DFT results

* TaNbS3Se (P3m1): r2SCAN+rVV10 (remark: doubtful) near-Fermi-level density of states (DOS, window half-width ≈ 0.4 eV) 0.630 states/eV per atom
* trigonal AlGaInN<sub>3</sub> (P3m1), neutral N interstitial, 36-atom cell, chemical potentials of the pure elements: PET-OMat-S (machine-learned potential) E<sub>f</sub> 3.06 eV
* rhombohedral C<sub>2</sub>GeSi<sub>2</sub> (R3m): LAK near-Fermi-level density of states (DOS, window half-width ≈ 0.4 eV) 0.118 states/eV per atom
* SiGe (Ama2), (100) surface, 5.9 Å film, hydrogen-capped: PBEsol calculated E<sub>g</sub>^dir 1.369 eV
* tetragonal AuO<sub>2</sub> (I4<sub>1</sub>/amd): PBEsol calculated band gap 0.00 eV
* cubic ordered CaZr<sub>0.5</sub>Hf<sub>0.5</sub>O<sub>3</sub> (Fm-3m): PET-MAD-S 1.6 (machine-learned potential) V/N 13.7 Å³ per atom
* zinc-blende AlAs (F-43m): PBEsol calculated band gap 1.39 eV; vs expt.: band gap 2.17 eV (298 K)
* ReSe4W (Cm, No. 8): PBE+D3(BJ) near-Fermi-level density of states (DOS, window half-width ≈ 0.2 eV) 0.386 states/eV per atom
* C40 NbSi2 (P6222), (0001) surface, 4.4 Å film: PBEsol mean NN distance 2.564 Å, z<sub>max</sub> − z<sub>min</sub> of the slab's atomic positions 2.302 Å, min. internuclear distance 2.564 Å
* PtSi, (100) surface slab, ca. 11 Å thick, outermost silicon exchanged for aluminum: PBEsol mean NN distance 2.414 Å, thickness d from the bottommost to the topmost atom 10.27 Å, separation between a replacement atom and the closest atom in the rest of the thin film 2.449 Å
* triclinic ordered MgGe<sub>0.5</sub>Sn<sub>0.25</sub>Si<sub>0.25</sub>N<sub>2</sub> (P1): MACE-MPA-0 (machine-learned potential) bulk modulus K 145 GPa
* monoclinic ordered Hf<sub>0.5</sub>Zr<sub>0.5</sub>O<sub>2</sub> (P2<sub>1</sub>): PBE calculated band gap 4.09 eV
* Ge3C (P63mc), neutral Ge vacancy (next to 1 C), 32-atom cell: r2SCAN (remark: doubtful) near-Fermi-level density of states (DOS, window half-width ≈ 0.4 eV) 0.180 states/eV per atom
* monoclinic HgTe<sub>6</sub>Zn<sub>5</sub> (Cm): Stillinger-Weber (force field) V/N 29.2 Å³ per atom
* tetragonal CSi<sub>3</sub> (P-4m2), Co atom occupying a Si lattice site (next to 4 Si), substituted fraction x = 1/24: PBE near-Fermi-level density of states (DOS, window half-width ≈ 0.4 eV) 0.223 states/eV per atom
* cubic BaH<sub>3</sub>Li (Pm-3m): PBEsol static k value 13.9
* trigonal CN<sub>2</sub>Zr<sub>3</sub> (P-3m1), neutral Zr vacancy (next to 3 C and 3 N), 24-atom supercell: PBEsol near-Fermi-level density of states (DOS, window half-width ≈ 0.4 eV) 0.183 states/eV per atom
* trigonal C<sub>7</sub>GeSi<sub>6</sub>Sn<sub>2</sub> (P3m1): MACE-MPA-0 (machine-learned potential) polycrystalline shear modulus in the Voigt-Reuss-Hill approximation 81.34 GPa, E<sub>Hill</sub> 206.4 GPa, elastic stiffness c11 245.8 GPa, elastic stiffness c12 76.93 GPa, elastic stiffness c13 94.81 GPa, elastic stiffness c33 333.6 GPa
* trigonal ordered Al<sub>0.5</sub>Ga<sub>1.5</sub>NP (P3m1), ε<sub>biaxial</sub> = +2.4%, strain plane (0001): PBEsol near-Fermi-level density of states (DOS, window half-width ≈ 0.4 eV) 0.071 states/eV per atom
* bcc Mo, (1 1 0) face, slab thickness = 4.5 Å: r2SCAN+D3(BJ)-ATM+SOC surface energy per unit area 3.22 J/m2; vs expt.: Mo (Im-3m): mean surface energy 1.96 J/m² (at melting point)
* tetragonal HgSe<sub>4</sub>SiZn (I-4), neutral Hg vacancy, 35-atom supercell: PBE (remark: doubtful: the moment doesn't fit the electron count, so bands are partly filled on this k-mesh) total spin magnetic moment of the cell 1.715 Bohr magnetons, largest single-site spin moment (m<sub>max</sub>) 0.121 Bohr magnetons
* tetragonal CuO<sub>2</sub>Sn (P4mm), atomically thin sheet, 1-layer: LDA (remark: doubtful) near-Fermi-level density of states (DOS, window half-width ≈ 0.2 eV) 0.280 states/eV per atom
* monoclinic LuNbO<sub>4</sub> (P2<sub>1</sub>): MACE-MPA-0 (machine-learned potential) lowest optical phonon frequency at Γ (imaginary shown as negative) 108.7 cm⁻¹
* monoclinic PdSi<sub>2</sub>Ti (P2<sub>1</sub>/m), (0 1 0) face, slab thickness = 5.3 Å: PW91 near-Fermi-level density of states (DOS, window half-width ≈ 0.2 eV) 0.639 states/eV per atom
* trigonal SSeW (P-3m1), atomically thin sheet, 1-layer: LDA conduction-band effective mass 0.33 m_e
* MnP-type PdSi, (0 0 1) face, slab thickness = 9.1 Å: PBE E<sub>vac</sub> − E<sub>F</sub> 4.62 eV
* tetragonal ordered TiTa<sub>0.5</sub>Nb<sub>0.5</sub>Co<sub>6</sub> (I4/mmm): WC calculated band gap 0.00 eV
* rhombohedral AlAsBSb (R3m), (11-20) face, slab thickness = 5.8 Å: r2SCAN+D3(BJ) E<sub>vac</sub> − E<sub>F</sub> 5.13 eV
* Y2Sc2Si3 (P-6m2), (11-20) surface, 7.1 Å film: PET-OMat-S (machine-learned potential) surface energy per unit area 0.97 J/m2
* rutile O<sub>2</sub>Sn (P4<sub>2</sub>/mnm), Bi atom occupying a Sn lattice site, biaxial ε<sub>∥</sub> = +3% on (001), doping level 1/8: LDA energy of substitution 2.57 eV
* YV6Sn6 (P6/mmm): LDA calculated band gap 0.00 eV
* CaH2O2 (P-3m1), P substituting for O, 1 in 12: PBE+D2 total spin magnetic moment of the cell 1 Bohr magnetons, largest single-site spin moment (m<sub>max</sub>) 0.077 Bohr magnetons